{"formula": "orthorhombic TiSi", "sg": "Cmmm, orthorhombic", "case": "+1% biaxial strain in the (010) plane", "xc": "GGA-PBEsol", "DOS within ~0.2 eV of E_F [states/eV per atom]": 0.528, "mean magnitude of the group velocity on the Fermi surface [10⁵ m/s]": 4.512, "ΔE vs. the undeformed cell [meV per atom]": 1.526, "average of the two in-plane principal stresses (tension taken as positive) [GPa]": 2.054}